GGA-PBE gives the (11-20) surface of CdS [P63/mmc] (15.3 Å film) a mean distance to the nearest neighbour of 2.659 Å, a distance between the film's outermost nuclei of 14.15 Å and a shortest distance between two atoms of 2.548 Å.
GGA-PBE gives the (010) facet of orthorhombic ordered W0.5Mo0.5 [Cmmm, #65] (4.5 Å thick) a mean distance to the nearest neighbour of 2.583 Å, a distance between the film's outermost nuclei of 2.116 Å and a shortest distance between two atoms of 2.531 Å.
r2SCAN+D3(BJ) gives a two-dimensional crystal of rhombohedral CdCl2 (cadmium chloride) [R-3m, #166] (2L) a mean distance to the nearest neighbour of 2.640 Å, a height between the outermost atoms of 8.755 Å and a mean spacing of the layers of 5.875 Å.
GGA-PBE gives the (11-20) surface of Cd2SeTe [P3m1] (9.1 Å film) a mean distance to the nearest neighbour of 2.681 Å, a distance between the film's outermost nuclei of 7.545 Å and a shortest distance between two atoms of 2.604 Å.
GGA-PBE gives the (11-20) facet of rhombohedral AlGaPSb [R3m, #160] (8.3 Å thick) a mean distance to the nearest neighbour of 2.444 Å, a distance between the film's outermost nuclei of 7.310 Å and a shortest distance between two atoms of 2.361 Å.
GGA-PBEsol gives a two-dimensional crystal of GeP12Si6Sn5 a mean distance to the nearest neighbour of 2.341 Å, a height between the outermost atoms of 5.210 Å, a lattice constant a of 7.313 Å, a lattice constant b of 10.98 Å, a mean distance from Ge to its 4 nearest neighbours of 2.371 Å and a mean distance from Sn to its 4 nearest neighbours of 2.537 Å.
GGA-PBE gives the (001) surface of rock-salt HfN [Fm-3m] (15.9 Å film) a mean distance to the nearest neighbour of 2.224 Å, a distance between the film's outermost nuclei of 13.72 Å and a shortest distance between two atoms of 2.134 Å.
GGA-PBEsol gives the (10-10) facet of trigonal ordered Ta0.5Nb0.5C [P-3m1, #164] (13.5 Å thick) a mean distance to the nearest neighbour of 2.208 Å, a distance between the film's outermost nuclei of 12.01 Å and a shortest distance between two atoms of 2.133 Å.
GGA-PBEsol gives the (11-20) facet of rhombohedral NOScV [R3m, #160] (6.0 Å thick) (remark: doubtful) a mean distance to the nearest neighbour of 1.968 Å, a distance between the film's outermost nuclei of 4.644 Å and a shortest distance between two atoms of 1.880 Å.
GGA-PBEsol gives the (100) surface of HfTiO4 [P-421m] (9.4 Å film) a mean distance to the nearest neighbour of 1.888 Å, a distance between the film's outermost nuclei of 9.095 Å and a shortest distance between two atoms of 1.808 Å.
GGA-PBEsol gives the (010) facet of monoclinic Na2S3Zn2 [P21/c, #14] (10.6 Å thick) a mean distance to the nearest neighbour of 2.401 Å, a distance between the film's outermost nuclei of 9.088 Å and a shortest distance between two atoms of 2.207 Å.
GGA-PBE predicts that a sheet of Zr2TiSe6 has a mean distance to the nearest neighbour of 2.618 Å, a height between the outermost atoms of 3.136 Å, a lattice constant a of 6.444 Å, a mean distance from Ti to its 6 nearest neighbours of 2.596 Å and a mean distance from Zr to its 6 nearest neighbours of 2.692 Å.